Calculated properties

When Coᵢ in C [Fd3̄m] (charge state -1) is calculated with DFT (r2SCAN), the cobalt–carbon distance for the 3 closest carbon neighbors is 1.74 Å, the longitudinal force constant ΦL(Co–C) for the 3 C atoms nearest to Co is 25.2 eV/Å², the 4th to 6th shortest Co–C interatomic distance is 1.79 Å, the Co–C stretching force constant for the 4th to 6th nearest C atoms is 20.2 eV/Å², the distance between Co and its 7th closest C neighbour is 1.99 Å and the k_stretch(Co–C) for the 7th nearest C is 11.2 eV/Å².

When the reaction CH3N* → CH2N* + H* on W(110) is calculated with RPBE//rev-vdW-DF2, the barrier height from the adsorbed reactant to the transition state is 0.62 eV.

We ran DD-PBE0 on low-density a-InGaZnO₄ (4.75 g/cm³) with interstitial H (averaged across samples, EF at the CBM, relative to half the H₂ energy) (remark: a learned potential made the glass; the activation energy is too high, to judge by measurements) and found that its E_form,min + E_mig (long-range), charge +1 is 1.24 eV.

When an O atom (bonded to 3 In at 2.10 Å) in amorphous InGaZnO_x (In/Ga/Zn molar ratio 5/1/6) (melt-quench model no. 2, without defects) is calculated with DFT (r2SCAN) (remark: such values missed their lab check; a learned potential made the glass), the oxygen-17 quadrupolar coupling C_Q is 4.86 MHz and the η (EFG) is 0.37.

We ran DFT (r2SCAN) on Zn on Si's site in diamond cubic Si [Fd-3m] (neutral, 2 unpaired electrons) (remark: rough, as its electronic state depends on the k-points) and found that its nearest-neighbor Zn–Si distance is 2.32 Å and its distance from Zn to each of its 2nd to 4th closest Si neighbours is 2.41 Å.

When Fᵢ in ordered InAs₀.₂₅P₀.₇₅ [P4̄3m] (chemically ordered alloy) is calculated with hybrid DFT (HSE06) (remark: a lower state may be missing; this method missed its lab check), the (1-/1+) level relative to the valence band maximum is 0.19 eV and the (1-/1+) level's depth below the conduction band minimum is 0.95 eV.

We ran r²SCAN + Boltzmann transport with a constant mean free path on fluorite-type Ga₂Au (r²SCAN geometry) (remark: this method missed its lab check; the bands' parts of the mean Hall coefficient nearly cancel, so unequal scattering could change even its sign) and found that its Hall carrier density at 295 K from the absolute value of the average Hall coefficient is 32.4 ×10²² cm⁻³ and its Hall mobility per nm of mean free path at 295 K is 0.183 cm²/(V s).

We ran r²SCAN+rVV10 on EtNH2 adsorbed on amorphous Al2O3 with 7.2 OH per nm² (coverage 0.90 per nm², intact) (remark: not checked against measurements; one small patch, and a learned potential made the glass; the surface is metastable, as it has a lower form) and found that its E_slab+ads − E_slab − E_ads,free is -1.48 eV.

We ran PBEsol + defect scattering theory on Si_Rh in RhSi [P2₁3] (remark: not checked against measurements; only the initial slope, as a whole at.% may add far less; may not be converged with the cell's size) and found that its specific residual resistivity (dilute limit) is 782 μΩ cm per at.%.

When a Si atom (bonded to O and 3 C) of intact adsorbed SiMe3(OEt) on pristine TiN(100) (adsorbed at a surface density of 0.86 × 10¹⁴ per cm²) is calculated with r²SCAN on r²SCAN+rVV10 geometries, the Si Bader charge (ground state) is 2.89 e.

When gas-phase negative ion formation via e⁻ + SnH₂I₂ → SnHI₂ + H⁻ is calculated with r²SCAN-D4//ωB97X-D3(BJ) (remark: not checked against measurements), the 0 K thermochemical threshold energy is 2.06 eV.

When an O atom (bonded to 3 Si at 1.76 to 1.81 Å; 4.7 Å from the defect's centre; 5.7 Å into the amorphous SiO2 from the interface) at an O vacancy (charge +2; 3.0 Å into the amorphous SiO2 from the interface) in a stack of amorphous SiO2 on amorphous InGaZnO4 is calculated with hybrid DFT (HSE06) (remark: one small model of the interface; includes a wider rearrangement of the stack; atoms move off their sites), the ground-state IAO charge of O is -0.84 e.

We ran ωB97M-V/SMD//B3LYP-D4 on F⁻-mediated splitting of GeH₂(OH)-SnH₃ (GeSn model cluster) at its Ge–Sn bond under aqueous conditions (3 additional explicit water molecules, 1 M etchant, direct pathway without adduct formation) (remark: this method missed its lab check) and found that its free energy of activation ΔG_act (25 °C, max. rise from reactants or any prior minimum) is 129.4 kJ mol⁻¹, its log10 of the per-bond transition state theory rate in s⁻¹ at 25 °C in 1 M etchant is -9.9 and its log10 k_Eyring (second order, per bond, k in L mol⁻¹ s⁻¹, dilute limit, 25 °C) is -9.9.

When gold diffusing by the vacancy mechanism in HfN [Fm3̄m] (N-site substitutional–vacancy pair, vacancy also on the N site) is calculated with optB86b-vdW on r²SCAN geometries (remark: not checked against measurements; activation energies built on it missed their lab check), the migration energy for three-dimensional diffusion is 3.43 eV and the maximum saddle-point energy of the dopant-moving jumps, with the lowest dopant–vacancy pair as zero is 3.41 eV.

When a surface Co atom (bonded to 9 Co, and to 3 C of the adsorbate; 0.3 Å above the adsorbate-free surface's top heavy atom) beside intact adsorbed hexafluorobutadiene on bare (0001)-oriented cobalt surface (adsorbed at a surface density of 1.19 × 10¹⁴ per cm²) is calculated with RPBE ΔSCF on r²SCAN+rVV10 geometries (remark: its lab check passed, but had no case like this; about the mean of a spin-split line), the ΔEB(Co 2p3/2) relative to the substrate line is 0.13 eV.

We ran rev-vdW-DF2 on the fragmentation of adsorbed Mo(PF₃)₄ into Mo(PF₃)₃ and PF₃ adspecies on Si-terminated Mo₃Si(110) (remark: this method missed its lab check) and found that its barrier height from the adsorbed reactant to the transition state is 0.91 eV.